Calculated properties

Crystal & Space group & Method & Remark & Magnetic moment per atom [μ_B/atom] \\
\hline
RuRbP & P4/nmm & vdW-DF3-opt2 & - & 0.00 \\
Ni2Ac & I41/amd & r2SCAN meta-GGA & the magnetic order is undecided & 0.07 \\
Hf3C2As & P63/mmc & DFT (PBEsol) & - & 0.00 \\
Al3Ti2Li & Cmmm & DFT (PBEsol) & - & 0.00 \\
ReBa3N4I & P21/m & r2SCAN+rVV10 & - & 0.00 \\
PdBaSb3 & Pm-3m & DFT (PBEsol) & - & 0.00 \\
Zr4C3Se & R-3m & r2SCAN meta-GGA & - & 0.00 \\
Sr2GaSn & Amm2 & r2SCAN+rVV10 & - & 0.00 \\
K2BaPb & Pmmn & r2SCAN meta-GGA & - & 0.00 \\
Cs4RbVO4 & I41/a & r2SCAN+rVV10 & - & 0.00 \\
Be12Ru & I4/mmm & DFT (PBE) & - & 0.00 \\
PdNiMg2 & Fm-3m & DFT (PBEsol) & - & 0.00 \\
thorium nitride bromide (ThNBr) & P4/nmm & r2SCAN+D4 & - & 0.00 \\
PbHgO2 & R-3m & optB86b-vdW & - & 0.00 \\
CuCaSi & P-6m2 & r2SCAN+rVV10 & - & 0.00 \\
sodium tetrachlorogallate (NaGaCl4) & I-4 & r2SCAN+rVV10 & - & 0.00 \\